DFT results

Compound; Space group; Theory; Result
Au3 Ni1 Zn6; No. 11; r2SCAN; density of states at the Fermi level 0.30 per eV per atom
Ba2 Fe1 N2 Ni2; No. 64; r2SCAN; "number of electrons in occupied 2p states per N atom 4.5; E_F-referenced center of mass of the occupied N 2p partial DOS -4.71 eV"
As1 H3 La2; No. 12; HSE06; "computed smallest direct gap 1.74 eV; computed energy gap including spin-orbit interaction 1.42 eV"
Fe5As4; I4/m; r2SCAN; V/N 14.7 Å^3/atom
RuCuSb6; C2/m; r²SCAN+rVV10; "number of electrons in occupied 4d states per Ru atom 7.6; E_F-referenced center of mass of the occupied Ru 4d partial DOS -2.46 eV; number of electrons in occupied 3d states per Cu atom 9.7; E_F-referenced center of mass of the occupied Cu 3d partial DOS -4.02 eV; number of electrons in occupied 5s states per Sb atom 1.7; E_F-referenced center of mass of the occupied Sb 5s partial DOS -9.51 eV"
CrVO3; P1; r²SCAN+U; electron effective mass m* 11.00 m_e
Ga1 In2 Y6; No. 189; r2SCAN; computed band gap E_g 0.00 eV
C2 Cu1 O6 Sr1; No. 2; r²SCAN shifted to the HSE06 gap; "refractive index n for 589 nm light polarised at 42° to the c axis 1.56; n (λ = 589 nm, E at 22° to b) 1.76; n(589 nm) nearly ⊥ bc 1.82"